Simulation summary

| Crystal | Symmetry | Method | Elastic constant (C11) [GPa] | Elastic constant (C12) [GPa] | Elastic constant (C13) [GPa] | Elastic constant (C22) [GPa] | Elastic constant (C23) [GPa] | Elastic constant (C33) [GPa] |
|---|---|---|---|---|---|---|---|---|
| Y-Pd-Pt compound Y₂PdPt | Pmn2₁ | r2SCAN | 143 | 87.3 | 98.2 | 119 | 70.1 | 146 |
| Ni-Cu-Ga compound Ni₆CuGa₅ | Cmmm | r2SCAN | 287 | 79.3 | 176 | 279 | 172 | 178 |